Computed values

Within GGA-PBEsol, La4CuIn3 (Pmm2) is found to have a volume per atom of 29.5 Å³ per atom.
Zr₂P₂O (C2/m) (-2% biaxial strain in the (100) plane) was studied in r2SCAN meta-GGA, where its N(E) within ~0.2 eV of EF equals 0.148 states/eV per atom, its strain energy per atom equals 11.04 meV/atom and its half-trace of the in-plane stress tensor (compression negative) equals -4.848 GPa.
Ba2Fe2OS2F2 (I4/mmm) was studied in r2SCAN meta-GGA, where its total magnetic moment per atom equals 0.89 μ_B/atom.
Y₂GeBr₂ (R3̄m) was studied in MS2 (remark: doubtful: it includes the strain energy of another functional's geometry), where its formation energy equals -1.61 eV per atom.
SnS₂ (tin disulfide) (R3̄m) (-0.8% biaxial strain in the (0001) plane) was studied in r²SCAN+D3(BJ), where its lattice constant a equals 3.630 Å, its c lattice constant equals 53.91 Å, its mass density equals 4.441 g cm⁻³, its average nearest-neighbor distance ⟨dNN⟩ equals 2.561 Å, its shortest Sn nearest-neighbour distance equals 2.561 Å and its maximum distance from Sn to its first-shell neighbors equals 2.561 Å. Experimentally, unstrained SnS2 (rhombohedral R-3m) has a = 3.64, c = 53 Å. Experimentally, unstrained SnS2 (α) has a density of 4.5 g/cm³.
Hf₂IClBr₄ (Pm) was studied in rVV10, where its lowest q = 0 optical phonon frequency ν_opt (minus sign if imaginary) equals 48.28 cm-1.
Within SevenNet-l3i5 (machine-learned potential), Sr2HfPtO6 (C2/m) (remark: without LO-TO splitting) is found to have an ω_max(Γ) of 799 cm-1.
Within r2SCAN meta-GGA, TiO₂ (titanium dioxide) (Pnma) is found to have a lowest q = 0 optical phonon frequency ν_opt (minus sign if imaginary) of 60.33 cm-1, a κl,avg (300 K) of 8.503 W/m-K and an average κL at 300 K (isotopically pure) of 8.538 W/m-K. When TiO2 (phase not stated) is measured, the thermal conductivity is 8.4 W/(m K) (ceramic, 300 K, 2% porosity).
calcium silver oxide (CaAg₂O₄) (I4₁/a) was studied in r²SCAN+D3(BJ), where its formation energy equals -1.14 eV per atom.
Within HSE06 hybrid DFT, scandium aluminum nitride (ScAl₃N₄) (R3m) (-0.75% biaxial strain in the (0001) plane) is found to have a calculated minimum vertical band gap of 4.497 eV.
Cu2MgSiSeSTe2 (Cm) was studied in rVV10+U, where its volume per atom equals 25.0 Å³ per atom.
Within HSE06 hybrid DFT, Rb2PtP2 (Cmcm) (on the lattice of Cs2PtP2) is found to have a calculated bandgap energy of 1.67 eV.